We ran PBE0-D3(BJ) on the gas-phase reaction CdF2 → CdF + F and found that its Cd-F bond length to the leaving ligand in the reactant is 1.919 Å, its sum of Wiberg-Mayer bond orders to the leaving ligand is 0.41, its relaxed force constant of the bond that breaks is 346 N/m, its QTAIM charge of the leaving ligand in the reactant is -0.68 e and its vertical bond dissociation energy, electronic energy only is 425 kJ mol⁻¹.